First-principles data

When isopropoxodimethylaluminium adsorbed on a full inhibitor layer of aniline (bound by aniline → C6H6N* + ½ H2; 1.9 per nm²) on bare ruthenium(0001) (simulation cell cross-section 1.57 nm²) is calculated with rev-vdW-DF2//r2SCAN+rVV10 (remark: not checked against measurements), the adsorption energy for molecular (undissociated) adsorption, negative if favourable is -1.65 eV.
We ran ωB97M-V/SMD//B3LYP-D4 with no outer waters on aqueous [Pb(C2H3N3)(H2O)5]²⁺ (distorted pentagonal pyramidal, singlet, ligand bound by 1 ring N, protonated at ring N; ligand, in any protonation state: 1,2,4-triazole) and found that its WBI(Pb–N_ring) is 0.38, its lowest Wiberg index between lead and an aqua ligand is 0.17 and its greatest Pb–Ow Wiberg index among the water ligands is 0.19.
We ran r2SCAN+rVV10 with HSE06 band edges on Mg_Mo in 2H-MoS2 (P6_3/mmc, No. 194) (dopant-favourable growth limit, (Δμ_Mg, Δμ_Mo) = (-3.38, -2.94) eV with respect to the elements) (remark: not checked against measurements) and found that its formation energy (charge 0, Fermi level at VBM) is 3.93 eV, its formation energy (charge -1, Fermi level at VBM) is 4.27 eV, its formation energy (charge -2, Fermi level at VBM) is 5.19 eV and its ΔHf (EF = E_VBM + Eg/2) is 3.53 eV.
When RhCl(CO)* → RhCl* + CO* on Rh(111) precovered with 7.9 O atoms/nm² (cell cross-section 1.01 nm^2) is calculated with harmonic transition-state theory on rev-vdW-DF2 (remark: this method missed its lab check on clean surfaces' barriers; the layer rearranges into a higher form than its reference, and a lower one may exist; the barrier may be too high, as the path starts above the reactants' lowest state; the search may have missed a lower arrangement of the layer), the log10 of the forward rate constant in s⁻¹ at 200 °C is 2.2, the log10 of the forward rate constant in s⁻¹ at 300 °C is 4.0, the log10 of the forward rate constant in s⁻¹ at 400 °C is 5.3 and the log₁₀(k_−1/s⁻¹), reverse step, per site with θ = 1 for each reacting adsorbate, T = 300 °C is 6.1.
When the reaction O-[C4H12NSi]* + Hf(NMe2)4 → O-Hf(NMe2)3* + [C4H12NSi]NMe2 (Hf(NMe2)4 = tetrakis(dimethylamido)hafnium) at a full inhibitor layer of bis(dimethylamino)dimethylsilane (bound by SiMe2(NMe2)2 + H* → SiC4H12N* + C2H7N; 3.1 per nm²), less one molecule per cell, on amorphous Ta2O5 with 4.7 OH/nm² (1.27 nm² slab cell, gas phase at 10 Pa) is calculated with transition-state theory on optB88-vdW//r2SCAN+rVV10 (remark: not checked against measurements; from a constrained structure, not a true saddle; one patch of a glass that a learned potential made; other bonds change too; the slab has a lower form; the true top may be higher; with estimated vibrations), the log10(k/s⁻¹) from the adsorbed state at 250 °C is -7.4.
We ran r2SCAN + T-matrix and Boltzmann transport on Cl_C in 4H-SiC (4H, hexagonal carbon site, +3 charge state, defect density 1e20 cm⁻³, electron-phonon scattering neglected) (remark: this method missed its lab check on dopants that give free carriers; the defect's scattering is probably a little low) and found that its lattice thermal conductivity perpendicular to the c axis at 300 K is 237 W/m·K and its κph(300 K) along c is 209 W/m·K.
We ran ωB97X-D3(BJ) on gaseous Y(OMe)2 (name: dimethoxoyttrium) and found that its central atom–ligand distance d(Y–O) is 2.000 Å and its O–Y–O interatomic angle is 120 degrees.
We ran r2SCAN+rVV10 on t-phase (P42/nmc) Hf0.75Zr0.25O2 with an uncompensated O-vacancy concentration of 1.56% of O sites (zero stress, one Hf24Zr8O63 special quasirandom structure (SQS)) (remark: not checked against measurements) and found that its polycrystalline bulk modulus in the Hill approximation is 205 GPa and its modulus of rigidity (Hill average) is 72 GPa.
We ran DLPNO-CCSD(T)/CBS//B3LYP-D4 plus ωB97M-V/SMD solvation on the aqueous cleavage of the Si-Si bond of SiH(OH)-SiH2 in the ring SiH(OH)(SiH2)3 (a cluster model of amorphous silicon) by HF (3 further explicit waters, etchant at 1 mol/L, associative path) (remark: this method missed its lab check; the change with temperature is unreliable) and found that its log10 k (Eyring, per bond, k in s⁻¹, 80 °C, 1 M etchant) is 1.9.
We ran harmonic transition-state theory on r2SCAN+rVV10//rev-vdW-DF2 on the reaction Ni(CH3CH(CH3)NCHCHNC(CH3)CH3)(iPr-dad)* → Ni(iPr-dad)* + CH3CH(CH3)NCHCHNC(CH3)CH3* on Ni/Si-terminated NiSi(111) (iPr-dad: 1,4-diisopropyl-1,4-diazabutadiene) (remark: the same calculation in rev-vdW-DF2 missed its lab check on barriers; the surface itself rearranges; close to its periodic image, so may depend on the cell's size; the barrier may be far too high, as the path may not begin at the reactant's lowest pose; no saddle was found on the path) and found that its log₁₀(k_−1/s⁻¹), reverse step, per site with θ = 1 for each reacting adsorbate, T = 300 °C is -10.7.
When the interstitial-interstitial N–O complex in Mo (Im-3m, No. 229) (108-atom host supercell) is calculated with PBEsol on rescaled r2SCAN geometries (remark: not checked against measurements; the interaction reaches far, so further shells and periodic images may matter), the maximum binding energy among the configurations examined (attraction positive) is 0.525 eV.
We ran rev-vdW-DF2 on a supported W_2 cluster on bare GaN(10-10) (best structure from the search, no reaction with the substrate) (remark: the same calculation in r2SCAN+rVV10 missed its lab check; rests on an intact structure that is metastable against reacting with the surface) and found that its Eb/n relative to isolated adatoms (positive = attractive) is 0.62 eV, its detachment energy of one atom to an isolated adatom is 1.25 eV, its energy per atom relative to the bulk metal is 3.15 eV and its per-atom atomisation energy of the adsorbed cluster into gas-phase atoms, leaving the clean slab is 5.58 eV.
We ran PBEsol on r2SCAN geometries on neutral V_Zr in ZrB2 (P6/mmm, No. 191) (remark: not checked against measurements; may not be converged with the cell's size) and found that its E_form vs. elemental bulk Zr is 5.71 eV.
When the oxygen-transfer redox reaction WO2Cl2(g) + CO(g) → WOCl2(g) + CO2(g) is calculated with PW6B95-D3(BJ)//ωB97X-D3(BJ) (remark: the same calculation in ωB97M-V missed its lab check on activation energies; the saddle lies below the separated products; strong spin-orbit coupling is left out), the activation enthalpy ΔH‡ at 298 K for the singlet pathway from isolated reactants is 96.8 kJ/mol.
When the B + Zr system (two neutral atoms in free space) (lowest state found, impact parameter b = 0, vs. Ecm) is calculated with scalar-relativistic ωB97M-V (remark: not checked against measurements), the r_min at 1 eV is 1.472 Å, the r_min at 3 eV is 1.390 Å, the r_min at 10 eV is 1.227 Å, the r_min at 30 eV is 1.031 Å, the r_min at 100 eV is 0.797 Å and the r_min at 300 eV is 0.577 Å.
When one N atom replacing one O atom in amorphous In-Ga-Zn oxide (In:Ga:Zn atomic ratio 2:1:2) (O site coordinated by one Zn (1.88 Å), one Ga (2.07 Å) and two In (2.16, 2.34 Å) in the pristine host) is calculated with HISS (remark: a learned potential made the glass; not checked against measurements, and a related check on crystals missed; one site in one model), the E_CBM - E(-/+) is 1.09 eV and the E(-/+) - E_VBM is 2.06 eV.
We ran LAK on Ti-for-Al substitution in the TiN(001)/a-Al2O3/TiN(001) stack (2.0 Å from the outermost electrode plane at interface 1, site bonded to 4 O, 8.6×10¹³ cm⁻²) (remark: one site in one model; the defect moves or rebonds away from this site; includes a wider rearrangement of the stack; not checked against measurements) and found that its formation energy at the electrode's Fermi level (against hcp Ti and fcc Al) is 0.52 eV.
We ran HSE06 on r2SCAN geometries on a Ga atom (bonded to 4 O at 1.82 to 1.90 Å) in amorphous gallium zinc oxide with an atomic Ga:Zn ratio of 1:2 (melt-quench model no. 1, without defects) (remark: such values missed their lab check; a learned potential made the glass) and found that its C_Q (e²qQ/h) of ⁷¹Ga is -10.6 MHz.
We ran r2SCAN on C_N in ordered In0.125Al0.875N (Cm, No. 8) (atomically ordered alloy, substitution at the 2a Wyckoff site, 4 neighbouring Al atoms, average site–Al distance 1.92 Å) (remark: this charge state isn't settled) and found that its shortest C–N bond length, q = +4 is 1.27 Å, its off-centre displacement of the C atom at charge +4 is 0.16 Å, its shortest C–Al bond length, q = +1 is 2.00 Å, its off-centre displacement of the C atom at charge +1 is 0.08 Å, its shortest C–Al bond length, q = 0 is 1.97 Å and its off-centre displacement of the C atom at charge 0 is 0.07 Å.
When the gas-phase ion-pair formation e⁻ + TiCl2(OMe)2 → TiCl(OMe)2⁺ + Cl⁻ + e⁻ is calculated with ωB97M-V//ωB97X-D3(BJ) (remark: not checked against measurements), the thermochemical onset at 0 K is 7.90 eV.
We ran HSE06 on Y adatom on freestanding monolayer 1T-SnS2 (remark: such sites, shapes and spins missed their lab check) and found that its net spin magnetic moment (q = +2) is 1 μ_B, its nearest-neighbor Y–S distance in charge state +2 is 2.54 Å, its vertical height of Y above the outermost atomic layer of the monolayer, charge state +2 is 1.24 Å, its Bader net charge on yttrium in charge state +2 is 1.95 e, its net spin magnetic moment (q = +1) is 0.0 μ_B and its nearest-neighbor Y–S distance in charge state +1 is 2.58 Å.
When the reaction Al(CH3)3* + IrF6* → Al(CH3)3F* + IrF5* on Al/Ir-terminated IrAl(110) is calculated with harmonic transition-state theory on optB88-vdW//rev-vdW-DF2 (remark: the same calculation in rev-vdW-DF2 missed its lab check on barriers; the barrier may be far too high, as the path may not begin at the reactant's lowest pose; only an estimate, as no saddle converged), the log₁₀(k_−1/s⁻¹), reverse step, per site with θ = 1 for each reacting adsorbate, T = 300 °C is -18.7.
When the product complex of the gas-phase protolysis Ir(C2H4)2Cp + HI → Ir(C2H4)2I + CpH (spin multiplicity 1) is calculated with r2SCAN-D4//ωB97X-D3(BJ) (remark: not checked against measurements), the enthalpy change from the free reactants at 298 K is -46.2 kJ/mol.
When an O atom (bonded to 4 Zn; 3.08 Å from the defect) at an O vacancy holding one H (charge +1; as H on metal; the missing O was bonded to 1 Ga and 3 Zn; nearest metals Zn at 1.8 Å, Zn at 1.9 Å, Zn at 2.3 Å, Ga at 2.8 Å and Zn at 3.3 Å) in a-InGaZnO (In:Ga:Zn = 1:3:6) is calculated with HSE06 on r2SCAN geometries (remark: such values missed their lab check; a learned potential made the glass; the sign means little, as η is near 1), the ¹⁷O NMR quadrupolar coupling parameter C_Q is -2.18 MHz.
When adsorbed Nb(CH3)2Cl on Si-terminated NbSi2(10-12) is calculated with r2SCAN+rVV10//rev-vdW-DF2 (remark: the same calculation in rev-vdW-DF2 missed its lab check; the surface itself rearranges), the formation energy relative to Nb(s), CH4(g), HCl(g) and H2(g) is -1.16 eV.
When the etch step (*Si)3SiH + HCl(g) → (*Si)3SiCl + H2(g) (HCl replacing H) on Si(111), with one H on each top Si atom (1.15 nm² cell) is calculated with transition-state theory on RPBE//r2SCAN+rVV10 (remark: r2SCAN+rVV10 missed its lab check on barriers), the log10 r (r in s⁻¹ per free site) from the gas phase at 1 Torr, 25 °C is -23.4, the log10 r (r in s⁻¹ per free site) from the gas phase at 1 Torr, 250 °C is -12.0 and the log10 r (r in s⁻¹ per free site) from the gas phase at 1 Torr, 600 °C is -5.8.
We ran r2SCAN-D4/SMD//B3LYP-D4 on the aqueous oxidation of the Si-H bond of Si(OSiH3)(SiH3)(OH)-H (a cluster model of silicon with oxygen) by H2O2 (1 M etchant, +3 explicit H2O, multi-step oxidation) (remark: this method missed its lab check) and found that its free energy of activation ΔG_act (25 °C, max. rise from reactants or any prior minimum) is 54.6 kJ/mol and its log10 k (Eyring, per bond, k in s⁻¹, 25 °C, 1 M etchant) is 3.2.
When HfCl4 adsorbed on bare NiAl(110) (0.92 nm² cell, gas at 10 Pa) is calculated with transition-state theory on optB88-vdW//r2SCAN+rVV10 (remark: not checked against measurements), the log10 of the equilibrium fractional coverage by the intact molecule at 250 °C, ignoring reactions is -0.2.
When the etch step (*Ge)SiCl3 + HCl(g) → *GeH + SiCl4(g) (HCl breaking the last Si-Ge back bond; once the site has reacted with 2 HCl) on (100) surface of Si0.5Ge0.5 in the 2×1 reconstruction with one Cl at each end of every dimer (reacting Si initially has nearest neighbors Cl at 2.03, 2.03 and 2.04 Å and Ge at 2.43 Å and loses its bond to the one at 2.43 Å, 1.22 nm² cell) is calculated with r2SCAN+rVV10 (remark: includes the strain of a crowded layer; its k-points omit Γ, so the gap may be too wide; may include the relief of strain in an etched pit; one random arrangement of the alloy; other bonds change too), the highest occupied energy level of the slab relative to vacuum after the reaction step and removal of any gaseous product is -6.30 eV and the lowest unoccupied energy level of the slab relative to vacuum after the reaction step and removal of any gaseous product is -4.69 eV.
When the [1-10] Σ3 asymmetric tilt GB of face-centered cubic Au, boundary plane (55-7)/(-1-13) is calculated with r2SCAN (remark: this method missed its lab check; a lower structure may exist; may depend on the cell's size), the interfacial energy of the grain boundary is 0.27 J/m^2 and the V_exc per unit area is 0.26 Å.
When an O atom (bonded to 1 In, 1 Ga and 1 Zn; 3.59 Å from the defect) at interstitial H (charge -1; as H on metal; nearest metals In at 1.8 Å, Zn at 2.1 Å, In at 2.8 Å, Ga at 3.1 Å and Zn at 3.3 Å) in amorphous InGaZnO4 cooled from the melt at 270 K/ps is calculated with r2SCAN (remark: such values missed their lab check; a learned potential made the glass; usually not the lowest form at this charge; includes a lasting rearrangement of the glass; the sign means little, as η is near 1), the ¹⁷O NMR quadrupolar coupling parameter C_Q is -4.35 MHz and the quadrupole asymmetry parameter η is 0.96.
We ran r2SCAN-D4//ωB97X-D3(BJ) on the dissociative (e,2e) reaction of gas-phase CoCl2 leading to neutral CoCl and the Cl⁺ ion (remark: not checked against measurements) and found that its thermochemical onset at 0 K is 17.37 eV.